Calculated properties

Sc4TiIr5 (P4/mmm), (1 1 0) face, slab thickness = 8.7 Å / HSE06 (remark: doubtful: it includes the strain energy of another functional's geometry) / surface energy σ: 2.16 J/m^2
Cd3Hg2Se2Te3 (Cm), (0 1 0) face, slab thickness = 6.7 Å / SCAN+rVV10 (remark: doubtful: it includes the strain energy of another functional's geometry) / surface energy σ: 0.32 J/m^2
Y3ScIn4 (P4/mmm), (1 1 0) face, slab thickness = 12.9 Å / r²SCAN / surface energy σ: 0.95 J/m^2
CuAl8 (I4/mmm), (110) surface, 11.9 Å film / PET-OMAD-S (machine-learned potential) / surface energy σ: 1.01 J/m^2
Zr2WVC4 (R3m), (11-20) face, slab thickness = 7.9 Å / HSE06 (remark: doubtful: it includes the strain energy of another functional's geometry) / surface energy σ: 2.84 J/m^2
RuAsTe (P21/c), (001) surface, 5.9 Å film / LDA (remark: doubtful: it includes the strain energy of another functional's geometry) / surface energy σ: 1.18 J/m^2
Rb3TaSe2Po2 (Fmm2), (1 1 0) face, slab thickness = 12.7 Å / PBEsol / surface energy σ: 0.16 J/m^2
Hg3SSe2 (Cmc2_1), (1 0 0) face, slab thickness = 19.2 Å / N12-SX (remark: doubtful: it includes the strain energy of another functional's geometry) / surface energy σ: 0.07 J/m^2
PdAg2 (Pnma), (0 0 1) face, slab thickness = 13.6 Å / BEEF-vdW (remark: doubtful: it includes the strain energy of another functional's geometry) / surface energy σ: 0.94 J/m^2
Ti3GaAl2 (C2/m), (100) surface, 16.9 Å film / PBEsol / surface energy σ: 2.27 J/m^2
La3FeAl3Si2 (P-62m), (10-10) face, slab thickness = 12.2 Å / PBEsol / surface energy σ: 1.15 J/m^2
KLi2LuSb2 (P-3m1), (11-20) surface, 9.2 Å film / rMS-RPBEl (remark: doubtful: it includes the strain energy of another functional's geometry) / surface energy σ: 0.38 J/m^2
HfVO4 (P2/c), (0 1 0) face, slab thickness = 10.2 Å / MACE-MPA-0 (machine-learned potential) / surface energy σ: 0.50 J/m^2
PtNi2 (Cmcm), (0 1 0) face, slab thickness = 11.0 Å / HSE06 (remark: doubtful: it includes the strain energy of another functional's geometry) / surface energy σ: 1.61 J/m^2
Ta4C2SbAs (P-6m2), (11-20) surface, 5.0 Å film / SevenNet-0 (machine-learned potential) / surface energy σ: 1.57 J/m^2
MgNbPt2 (P4/mmm), (1 1 0) face, slab thickness = 10.1 Å / MS-PBEl (remark: doubtful: it includes the strain energy of another functional's geometry) / surface energy σ: 2.07 J/m^2
AuCu5 (Cmmm), (0 1 0) face, slab thickness = 11.0 Å / EAM (force field) / surface energy σ: 1.43 J/m^2
Ta3Au2 (I4/mmm), (0 0 1) face, slab thickness = 15.2 Å / WC (remark: doubtful: it includes the strain energy of another functional's geometry) / surface energy σ: 2.03 J/m^2
ZnTiN2 (Pna2_1), (0 1 0) face, slab thickness = 16.2 Å / PET-OMAD-S (machine-learned potential) / surface energy σ: 1.74 J/m^2
TaIr5 (Cmmm), (010) surface, 17.4 Å film / PBEsol / surface energy σ: 3.04 J/m^2
SrNi2Si2N (I4/mmm), (1 0 0) face, slab thickness = 5.7 Å / PET-OMat-S (machine-learned potential) / surface energy σ: 1.31 J/m^2
Ca3ZrPd4 (P4/mmm), (1 1 0) face, slab thickness = 7.2 Å / MACE-MPA-0 (machine-learned potential) / surface energy σ: 0.78 J/m^2
Mg2Ag3In (P-3m1), (11-20) surface, 9.4 Å film / SCAN+rVV10 (remark: doubtful: it includes the strain energy of another functional's geometry) / surface energy σ: 0.99 J/m^2
Ti3Ni3GeSi2 (P-62m), (10-10) face, slab thickness = 21.0 Å / LDA (remark: doubtful: it includes the strain energy of another functional's geometry) / surface energy σ: 3.04 J/m^2